We ran HSE06 on r2SCAN geometries on a Ga atom (bonded to 4 O at 1.82 to 1.86 Å) in amorphous ternary oxide containing indium and gallium in a mole ratio of 1 to 5 (defect-free, quenched sample 3) (remark: such values missed their lab check; a learned potential made the glass) and found that its quadrupole coupling C_Q of ⁷¹Ga is -15.4 MHz.
We ran r²SCAN on a Ga atom (bonded to 4 O; 3.65 Å from the defect) at interstitial H (charge +1; as a hydroxyl; nearest metals Zn at 2.3 Å, Zn at 2.4 Å, Zn at 2.4 Å, Zn at 2.6 Å and Ga at 3.6 Å) in amorphous ternary oxide containing gallium and zinc in a mole ratio of 1 to 1 (remark: such values missed their lab check; a learned potential made the glass) and found that its quadrupole coupling C_Q of ⁷¹Ga is 16.8 MHz and its field-gradient asymmetry η is 0.50.
We ran HSE06 on r2SCAN geometries on a Ga atom (bonded to 5 O at 1.85 to 1.98 Å) in amorphous In-Ga-Zn oxide (In:Ga:Zn = 1:3:2) (defect-free, quenched sample 8) (remark: such values missed their lab check; a learned potential made the glass) and found that its quadrupole coupling C_Q of ⁷¹Ga is 6.9 MHz.
When a Ga atom (bonded to 4 O at 1.85 to 1.87 Å) in amorphous ternary oxide containing gallium and zinc in a mole ratio of 2 to 1 (defect-free, quenched sample 6) is calculated with r²SCAN (remark: such values missed their lab check; a learned potential made the glass), the quadrupole coupling C_Q of ⁷¹Ga is 6.7 MHz and the field-gradient asymmetry η is 0.32.
We ran LAK on r2SCAN geometries on a Ga atom (bonded to 4 O; 2.50 Å from the defect) at interstitial H (charge -1; as a hydroxyl; nearest metals Ga at 2.4 Å, Ga at 2.5 Å, Ga at 2.7 Å, Ga at 2.8 Å and In at 3.2 Å) in amorphous ternary oxide containing indium and gallium in a mole ratio of 1 to 2 (remark: such values missed their lab check; a learned potential made the glass; it may ionize in a larger cell; metals trap two of the electrons, and in HSE06 such forms are almost never as stable as charge +1) and found that its quadrupole coupling C_Q of ⁷¹Ga is -16.2 MHz.
When a Ga atom (bonded to 4 O; 3.46 Å from the defect) at an O vacancy (charge +2; the missing O was bonded to 3 In and 1 Zn; nearest metals In at 2.2 Å, In at 2.4 Å, In at 2.4 Å, Zn at 2.9 Å and Ga at 3.5 Å) in amorphous In-Ga-Zn oxide (In:Ga:Zn = 2:1:1) is calculated with HSE06 on r2SCAN geometries (remark: such values missed their lab check; a learned potential made the glass; includes a lasting rearrangement of the glass), the quadrupole coupling C_Q of ⁷¹Ga is 18.9 MHz.
When a Ga atom (bonded to 4 O at 1.82 to 1.86 Å) in amorphous ternary oxide containing indium and gallium in a mole ratio of 2 to 1 (defect-free, quenched sample 6) is calculated with r²SCAN (remark: such values missed their lab check; a learned potential made the glass; the sign means little, as η is near 1), the quadrupole coupling C_Q of ⁷¹Ga is 4.5 MHz and the field-gradient asymmetry η is 0.98.
We ran LAK on r2SCAN geometries on a Ga atom (bonded to 4 O; 3.04 Å from the defect) at an O vacancy with one H 2.3 Å away (charge -1; as H on metal; the missing O was bonded to 2 In and 1 Ga; the metals nearest to the vacant site are Ga at 1.4 Å, In at 1.8 Å, In at 2.2 Å, Ga at 3.3 Å and Zn at 3.5 Å) in amorphous InGaZnO4 (cooled at 3 K/ps) (remark: such values missed their lab check; a learned potential made the glass; metals trap two of the electrons, and in HSE06 such forms are almost never as stable as charge +1) and found that its quadrupole coupling C_Q of ⁷¹Ga is -26.0 MHz.
When a Ga atom (bonded to 4 O at 1.82 to 1.91 Å) in amorphous In-Ga-Zn oxide (In:Ga:Zn = 1:4:1) (defect-free, quenched sample 8) is calculated with r²SCAN (remark: such values missed their lab check; a learned potential made the glass), the quadrupole coupling C_Q of ⁷¹Ga is 15.2 MHz and the field-gradient asymmetry η is 0.86.
We ran r²SCAN on a Ga atom (bonded to 4 O; 2.61 Å from the defect) at an O vacancy with one H 3.9 Å away (charge +1; as H on metal; the missing O was bonded to 3 Ga; the metals nearest to the vacant site are Ga at 1.8 Å, Ga at 2.1 Å, Ga at 2.4 Å, Ga at 2.9 Å and Ga at 3.2 Å) in amorphous ternary oxide containing gallium and zinc in a mole ratio of 5 to 1 (remark: such values missed their lab check; a learned potential made the glass) and found that its quadrupole coupling C_Q of ⁷¹Ga is 21.5 MHz and its field-gradient asymmetry η is 0.84.
We ran HSE06 on r2SCAN geometries on a Ga atom (bonded to 4 O; 2.88 Å from the defect) at an O vacancy holding one H (charge +1; as H on metal; the missing O was bonded to 2 Ga and 1 Zn; nearest metals Ga at 1.7 Å, Zn at 2.2 Å, Ga at 2.9 Å, Ga at 3.0 Å and Zn at 3.3 Å) in a-In–Ga–Zn–O with cation ratio In:Ga:Zn = 1:2:1 (remark: such values missed their lab check; a learned potential made the glass; includes a lasting rearrangement of the glass) and found that its quadrupole coupling C_Q of ⁷¹Ga is -16.5 MHz.
We ran LAK on r2SCAN geometries on a Ga atom (bonded to 4 O; 3.30 Å from the defect) at an O vacancy (charge 0; the missing O was bonded to 1 Ga and 3 Zn; nearest metals Zn at 1.7 Å, Zn at 1.8 Å, Zn at 1.9 Å, Ga at 3.0 Å and Zn at 3.2 Å) in amorphous ternary oxide containing gallium and zinc in a mole ratio of 1 to 2 (remark: such values missed their lab check; a learned potential made the glass; includes a lasting rearrangement of the glass) and found that its quadrupole coupling C_Q of ⁷¹Ga is -9.7 MHz.
When a Ga atom (bonded to 4 O at 1.81 to 1.86 Å) in a-In–Ga–Zn–O with cation ratio In:Ga:Zn = 2:1:2 (defect-free, quenched sample 6) is calculated with r²SCAN (remark: such values missed their lab check; a learned potential made the glass), the quadrupole coupling C_Q of ⁷¹Ga is -12.0 MHz and the field-gradient asymmetry η is 0.33.
When a Ga atom (bonded to 5 O; 3.81 Å from the defect) at interstitial H (charge -1; as H on metal; nearest metals Zn at 1.7 Å, In at 1.8 Å, In at 2.6 Å, In at 3.3 Å and Ga at 3.7 Å) in a-In–Ga–Zn–O with cation ratio In:Ga:Zn = 3:2:1 is calculated with r²SCAN (remark: such values missed their lab check; a learned potential made the glass; usually not the lowest form at this charge; the sign means little, as η is near 1), the quadrupole coupling C_Q of ⁷¹Ga is -12.4 MHz and the field-gradient asymmetry η is 0.94.
When a Ga atom (bonded to 4 O; 3.60 Å from the defect) at an O vacancy (charge 0; the missing O was bonded to 2 Ga and 1 Zn; nearest metals Ga at 1.5 Å, Ga at 1.5 Å, Zn at 2.1 Å, Zn at 3.0 Å and Zn at 3.4 Å) in amorphous ternary oxide containing gallium and zinc in a mole ratio of 1 to 5 is calculated with LAK on r2SCAN geometries (remark: such values missed their lab check; a learned potential made the glass), the quadrupole coupling C_Q of ⁷¹Ga is 14.3 MHz.
When a Ga atom (bonded to 4 O; 2.84 Å from the defect) at an O vacancy with one H 2.5 Å away (charge -1; as H on metal; the missing O was bonded to 3 Ga; the metals nearest to the vacant site are Ga at 1.1 Å, Ga at 1.6 Å, Ga at 2.5 Å, Ga at 3.1 Å and Ga at 3.4 Å) in amorphous Ga2O3 is calculated with HSE06 on r2SCAN geometries (remark: such values missed their lab check; a learned potential made the glass; metals trap two of the electrons), the quadrupole coupling C_Q of ⁷¹Ga is -20.5 MHz.
When a Ga atom (bonded to 4 O; to 5 O without the defect; 2.22 Å from the defect) at an O vacancy with one H 3.4 Å away (charge -1; as H on metal; the missing O was bonded to 3 In and 1 Ga; the metals nearest to the vacant site are In at 1.5 Å, In at 2.0 Å, Ga at 2.2 Å, In at 3.3 Å and Ga at 3.6 Å) in amorphous ternary oxide containing indium and gallium in a mole ratio of 1 to 1 is calculated with r²SCAN (remark: such values missed their lab check; a learned potential made the glass; metals trap two of the electrons, and in HSE06 such forms are almost never as stable as charge +1), the quadrupole coupling C_Q of ⁷¹Ga is 18.8 MHz and the field-gradient asymmetry η is 0.82.
When a Ga atom (bonded to 4 O; to 5 O without the defect; 3.14 Å from the defect) at interstitial H (charge -1; as H on metal; nearest metals Zn at 1.6 Å, In at 2.0 Å, Zn at 2.7 Å, Zn at 2.8 Å and Zn at 3.1 Å) in a-In–Ga–Zn–O with cation ratio In:Ga:Zn = 4:2:3 is calculated with LAK on r2SCAN geometries (remark: such values missed their lab check; a learned potential made the glass; usually not the lowest form at this charge; includes a lasting rearrangement of the glass), the quadrupole coupling C_Q of ⁷¹Ga is 20.8 MHz.
We ran r²SCAN on a Ga atom (bonded to 5 O; 2.47 Å from the defect) at an O vacancy holding two H (charge +2; as one H on metal and a hydroxyl; the missing O was bonded to 1 In and 2 Ga; nearest metals Ga at 1.8 Å, In at 2.2 Å, Ga at 2.5 Å, Ga at 3.4 Å and Ga at 3.8 Å) in a-In–Ga–Zn–O with cation ratio In:Ga:Zn = 2:3:1 (remark: such values missed their lab check; a learned potential made the glass) and found that its quadrupole coupling C_Q of ⁷¹Ga is -15.8 MHz and its field-gradient asymmetry η is 0.49.
When a Ga atom (with a share of the trapped electrons; neighbours O at 1.94, 1.94 and 2.08 Å; nearest metal Ga at 2.37 Å; 0.96 Å from the defect) at an O vacancy (charge 0; the missing O was bonded to 2 Ga and 1 Zn; nearest metals Ga at 1.0 Å, Ga at 2.0 Å, Zn at 2.4 Å, Zn at 3.1 Å and Zn at 3.6 Å) in a-In–Ga–Zn–O with cation ratio In:Ga:Zn = 1:3:6 is calculated with r²SCAN (remark: such values missed their lab check; a learned potential made the glass), the quadrupole coupling C_Q of ⁷¹Ga is 26.8 MHz and the field-gradient asymmetry η is 0.67.
When a Ga atom (bonded to 4 O; 2.71 Å from the defect) at interstitial H (charge -1; as a hydroxyl; nearest metals Zn at 2.6 Å, In at 2.6 Å, Ga at 2.6 Å, Zn at 2.6 Å and Ga at 2.7 Å) in amorphous In-Ga-Zn oxide (In:Ga:Zn = 5:1:3) is calculated with r²SCAN (remark: such values missed their lab check; a learned potential made the glass; it may ionize in a larger cell; metals trap two of the electrons, and in HSE06 such forms are almost never as stable as charge +1; includes a lasting rearrangement of the glass), the quadrupole coupling C_Q of ⁷¹Ga is -21.0 MHz and the field-gradient asymmetry η is 0.82.